{"compound": "intermetallic Ta3Mo13", "space_group": "Pm-3m, cubic", "method": "r2SCAN", "volume [Å³/atom]": 16.0}
{"compound": "YScAsTe(11-20) surface", "space_group": "R3m, rhombohedral", "system": "10.0 Å film", "method": "r2SCAN", "density of states within about 0.2 eV of the Fermi level [states/eV per atom]": 0.327}
{"compound": "intermetallic Mg12Sc", "space_group": "I4/mmm, tetragonal", "method": "r2SCAN", "density of states within about 0.4 eV of the Fermi level [states/eV per atom]": 0.439}
{"compound": "intermetallic La2Ir3CuAl4", "space_group": "C222, orthorhombic", "system": "neutral Al interstitial, 30-atom cell", "method": "r2SCAN", "density of states within about 0.4 eV of the Fermi level [states/eV per atom]": 0.586}
{"compound": "magnesium zinc oxide Mg5ZnO6", "space_group": "P-3m1, trigonal", "method": "Hartree-Fock", "calculated widest gap near the Fermi level [eV]": 14.76, "calculated gap between filled and empty levels [eV]": 14.76}
{"compound": "indium aluminum antimonide In3AlSb4", "space_group": "P-1, triclinic", "system": "neutral H interstitial, 32-atom cell", "method": "HSE06", "density of states within about 0.4 eV of the Fermi level [states/eV per atom]": 0.464}
{"compound": "In3GaO6", "space_group": "R-3", "method": "r2SCAN", "calculated widest gap near the Fermi level [eV]": 2.030, "calculated gap between filled and empty levels [eV]": 2.030}
{"compound": "intermetallic BaGaAl(100) surface", "space_group": "P4/nmm, tetragonal", "system": "6.7 Å film", "method": "r2SCAN", "work function [eV]": 2.93}
{"compound": "cesium uranium gold telluride CsUAuTe3", "space_group": "Cmcm, orthorhombic", "system": "(110) surface plane, 8.4 Å film", "method": "PBEsol", "work function [eV]": 3.83}
{"compound": "Hf3Zr3GeSi2", "space_group": "P-62m, hexagonal", "method": "PBEsol", "density of states within about 0.4 eV of the Fermi level [states/eV per atom]": 0.673}
{"compound": "intermetallic CaMn4Al8", "space_group": "I4/mmm, tetragonal", "system": "substitutional Ni on the Mn site, 12.5% Ni", "method": "r2SCAN+rVV10", "density of states within about 0.4 eV of the Fermi level [states/eV per atom]": 0.475, "spin polarisation near the Fermi level [%]": -37.05, "net spin moment of the cell [μB]": 19.9, "largest spin moment on one atom [μB]": 3.102}
{"compound": "intermetallic FeCo4Al3(110) surface", "space_group": "P4/mmm, tetragonal", "system": "10.0 Å film", "method": "PBEsol", "mean distance to the nearest neighbour [Å]": 2.399, "distance between the film's outermost nuclei [Å]": 8.238, "shortest distance between two atoms [Å]": 2.316}